Calculated properties

According to DFT (r2SCAN), the (101) surface of Y5RhPd4 (P4/mmm) (6.8 Å film) has a workfunction of 3.58 eV.